Within r2SCAN with HSE06 band edges, substitutional Si on the O site (Si_O) in corundum-type gallia (remark: an unsure finite-size correction; such peaks were too low in GaN) is found to have an emission peak if radiative (hole capture at charge +5) of 1.11 eV.

Substitutional Sr on the Al site (Sr_Al) in monoclinic ordered In0.125Al0.875N (Cm) (ordered compound, not a random alloy, Wyckoff site 2a, 4 × N at d_avg = 1.91 Å) was studied in r2SCAN with HSE06 band edges + a polaron self-interaction correction (remark: such peaks were too low in GaN; this method missed its lab check on levels), where its emission peak if radiative (electron capture at charge 0) equals 2.48 eV.

Within r2SCAN with HSE06 band edges, H on P's site in InAlP2 (P-4m2) (remark: such peaks were too low in GaN) is found to have an emission peak if radiative (electron capture at charge +2) of 0.90 eV.

Within r2SCAN+rVV10 with HSE06 band edges, substitutional B on the Se site (B_Se) in cristobalite-like germanium(IV) selenide (I-42d) (remark: a charge may not be stable; such peaks were too low in GaN) is found to have an emission peak if radiative (hole capture at charge -2) of 1.37 eV.

Substitutional Ta on the Sb site (Ta_Sb) in monoclinic BiSbTe3 (P2/m) (chemically ordered alloy) was studied in r2SCAN+rVV10 with HSE06 band edges (remark: an unsure finite-size correction; a charge may not be stable; such peaks were too low in GaN; this method missed its lab check on levels), where its emission peak if radiative (hole capture at charge +1) equals 0.31 eV.

Substitutional Nb on the Ga site (Nb_Ga) in cubic ordered Ga0.75Al0.25P (P-43m) (chemically ordered alloy) was studied in r2SCAN with HSE06 band edges (remark: such peaks were too low in GaN), where its emission peak if radiative (electron capture at charge +1) equals 1.42 eV.

Substitutional As on the Zn site (As_Zn) in zincblende zinc(II) sulfide was studied in r2SCAN with HSE06 band edges (remark: such peaks were too low in GaN), where its emission peak if radiative (hole capture at charge 0) equals 1.14 eV.

Within r2SCAN with HSE06 band edges, interstitial Ru in Dy2O3 (Ia-3) (remark: a lower state may be missing; such peaks were too low in GaN) is found to have an emission peak if radiative (hole capture at charge +1) of 2.21 eV.

Within r2SCAN+rVV10 with HSE06 band edges, the Ta interstitial (Ta_i) in cubic ordered AlSb0.75As0.25 (P-43m) (chemically ordered alloy) (remark: a lower state may be missing; such peaks were too low in GaN) is found to have an emission peak if radiative (hole capture at charge +1) of 0.73 eV.

Substitutional Sn on the In site (Sn_In) in cubic ordered In0.25Al0.75As (P-43m) (chemically ordered alloy) was studied in r2SCAN with HSE06 band edges (remark: such peaks were too low in GaN; this method missed its lab check on levels), where its emission peak if radiative (hole capture at charge 0) equals 1.83 eV.

The Si interstitial (Si_i) in cubic ordered Mg0.75Cd0.25Te (P-43m) (chemically ordered alloy) was studied in r2SCAN+rVV10 with HSE06 band edges (remark: a lower state may be missing; such peaks were too low in GaN), where its emission peak if radiative (hole capture at charge 0) equals 1.05 eV.

Within r2SCAN with HSE06 band edges, bismuth on the cerium site in ceria (CeO2) (Fm-3m, #225) (remark: such peaks were too low in GaN; this method missed its lab check on levels) is found to have an emission peak if radiative (electron capture at charge +1) of 1.66 eV.

Interstitial Ag in α-TeO2 (P41212) was studied in r2SCAN with HSE06 band edges (remark: a lower state may be missing; such peaks were too low in GaN), where its emission peak if radiative (electron capture at charge +2) equals 2.28 eV.

Substitutional Ag on the Ga site (Ag_Ga) in monoclinic ordered Ga0.125Al0.875N (Cm) (chemically ordered alloy) was studied in r2SCAN with HSE06 band edges + a polaron self-interaction correction (remark: such peaks were too low in GaN), where its emission peak if radiative (electron capture at charge -1) equals 1.70 eV.